Calculated properties

[transition-state theory on r2SCAN+rVV10] β-Si3N4(0001) with a mixed termination of 6.0 NH2 nm⁻² and 6.0 NH nm⁻², etch step (*N)2(*NH)Sn(NH2) + HCl(g) → (*N)2(*NH)SnCl + NH3(g) (HCl replacing NH2; Sn in place of the reacting Si atom), in-plane cell area of 1.50 nm² (remark: this method missed its lab check on barriers; a higher saddle may lie on the way; the saddle covers only a later part of the step): log10 of the barrier-crossing rate constant in s⁻¹ from the path's initial state at 25 °C = 9.3, log10 of the barrier-crossing rate constant in s⁻¹ from the path's initial state at 250 °C = 11.0, log10 of the barrier-crossing rate constant in s⁻¹ from the path's initial state at 600 °C = 11.9
[transition-state theory on RPBE//r2SCAN+rVV10] hydroxylated monoclinic HfO2 (001) with a bridging OH density of 7.6 nm⁻², reaction O-AlMe2* + H2O → O-AlMe(OH)* + CH4 (co-reactant's ligand exchange; following O-H* + AlMe3 → O-AlMe2* + CH4; the grafted Al is bonded to two O and one OH of the surface), simulation cell of area 1.06 nm² (remark: r2SCAN+rVV10 missed its lab check on barriers; the barrier may be largely the molecule's release from another site; this method's largest rise lies between other states): log10 of the first-order rate constant in s⁻¹ for barrier crossing from the adsorbed state at 400 °C = 6.0
[transition-state theory on RPBE//r2SCAN+rVV10] α-cristobalite SiO2(101) with 4.9 single silanols per nm², reaction Zn-O-H* + ZrCl4 → Zn-O-ZrCl3* + HCl (next cycle's ligand exchange; following O-H* + ZnMe2 → O-ZnMe* + CH4 and then O-ZnMe* + H2O → O-Zn(OH)* + CH4; the grafted Zn is bonded to one O and one OH of the surface), 1.63 nm² cell (remark: r2SCAN+rVV10 missed its lab check on barriers): log10 of the first-order rate constant in s⁻¹ for barrier crossing from the adsorbed state at 100 °C = 4.0, log10 of the first-order rate constant in s⁻¹ for barrier crossing from the adsorbed state at 200 °C = 6.0, log10 of the first-order rate constant in s⁻¹ for barrier crossing from the adsorbed state at 300 °C = 7.2, log10 of the first-order rate constant in s⁻¹ for barrier crossing from the adsorbed state at 400 °C = 8.2
[transition-state theory on rev-vdW-DF2//r2SCAN+rVV10] dimer-reconstructed Si(100)-(2×1) surface with each dimer atom capped by one F, etch step (*Si)2(*SiF)SiF + HF(g) → (*Si)2SiF2 + *SiHF (HF breaking the Si-Si dimer bond), cell area 1.18 nm² (remark: r2SCAN+rVV10 missed its lab check on barriers): log10 of the first-order rate constant in s⁻¹ for reaction of the adsorbed reactant at 25 °C = -10.8, log10 of the first-order rate constant in s⁻¹ for reaction of the adsorbed reactant at 250 °C = -0.8, log10 of the first-order rate constant in s⁻¹ for reaction of the adsorbed reactant at 600 °C = 4.5
[transition-state theory on rev-vdW-DF2//r2SCAN+rVV10] otherwise clean AlN(10-10), reaction OH* + H* → O* + H2(g) (elimination from an adsorbed fragment; the group's H leaves with the other site's H, and its O atom bonds to that site) at two bonded surface atoms (Al-OH and N-H), 1.23 nm² cell (remark: not checked against measurements; its electronic state is in doubt): log₁₀(k/s⁻¹) for barrier crossing at 1100 °C = -3.0, log₁₀(k/s⁻¹) for barrier crossing at 1350 °C = -0.6, log₁₀(k/s⁻¹) for barrier crossing at 1600 °C = 1.2
[transition-state theory on r2SCAN+rVV10] (110) face of silicon capped with hydrogen atoms, reaction H* + H* → H2(g) (recombinative desorption) at two top atoms that face each other across a trough (Ge-H and Ge-H), surface supercell of 1.25 nm² (remark: this method missed its lab check on barriers): log10 of the rate constant in s⁻¹ at 400 °C = 0.9, log10 of the rate constant in s⁻¹ at 600 °C = 4.1, log10 of the rate constant in s⁻¹ at 800 °C = 6.1, log10 of the rate constant in s⁻¹ at 1000 °C = 7.5